{"formula": "Ba2ZrSnO6", "sg": "#123", "xc": "rigid-ion Morse (force field)", "C44 [GPa]": 89.40, "VRH Poisson's ratio": 0.254, "vL (polycrystal) [km s⁻¹]": 6.657, "transverse elastic wave velocity in the polycrystal [km s⁻¹]": 3.824, "Debye temperature (elastic) [K]": 519.6}
{"formula": "In2GaAlO6", "sg": "#146", "xc": "SevenNet-0+D3(BJ) (machine-learned potential)", "C44 [GPa]": 66.03, "VRH Poisson's ratio": 0.325, "vL (polycrystal) [km s⁻¹]": 6.596, "transverse elastic wave velocity in the polycrystal [km s⁻¹]": 3.360, "Debye temperature (elastic) [K]": 503.5}
{"formula": "WGeSi", "sg": "#107", "xc": "PET-OMAD-S (machine-learned potential)", "C44 [GPa]": 151.7}
{"formula": "MgCd3S2Se2", "sg": "#156", "xc": "PET-MAD-S 1.6 (machine-learned potential)", "C44 [GPa]": 14.71, "VRH Poisson's ratio": 0.359, "vL (polycrystal) [km s⁻¹]": 4.069, "transverse elastic wave velocity in the polycrystal [km s⁻¹]": 1.910, "Debye temperature (elastic) [K]": 215.1}
{"formula": "MoTa2", "sg": "#164", "xc": "PET-OMat-S (machine-learned potential)", "C44 [GPa]": 69.80, "VRH Poisson's ratio": 0.368, "vL (polycrystal) [km s⁻¹]": 4.444, "transverse elastic wave velocity in the polycrystal [km s⁻¹]": 2.030, "Debye temperature (elastic) [K]": 263.1}
{"formula": "Cu2CdGeO4", "sg": "#164", "xc": "MACE-MPA-0 (machine-learned potential)", "C44 [GPa]": 17.23}
{"formula": "PdInAl", "sg": "#216", "xc": "DFT (PBE)", "C44 [GPa]": 23.84, "VRH Poisson's ratio": 0.383, "vL (polycrystal) [km s⁻¹]": 4.254, "transverse elastic wave velocity in the polycrystal [km s⁻¹]": 1.851, "Debye temperature (elastic) [K]": 228.9}
{"formula": "Pb2Pd3Al", "sg": "#166", "xc": "PET-MAD-S 1.6 (machine-learned potential)", "C44 [GPa]": 12.34}